DFT results

* (101) surface of α-cristobalite SiO₂ with 4.9 Q³ silanols/nm², gain peak (mostly the O-H stretch of hydrogen-bonded OH bonded to Si; the higher in wavenumber of 2 such) in the infrared difference spectrum (after less before, reacting groups only, field normal to the surface, 20 cm-1 line width) of the step O-SiMe3* + ZrCp(NMe2)3 → O-Zr(C5H5)(NMe2)2* + SiMe3(NMe2) (earlier: SiMe3(NMe2) binds at O-H and loses NMe2 as HNMe2), supercell cross-section 1.6 nm²: r²SCAN+rVV10 (remark: such values missed their lab check in r2SCAN+rVV10; the product may have lower forms) vibrational frequency in the harmonic approximation 3532 cm-1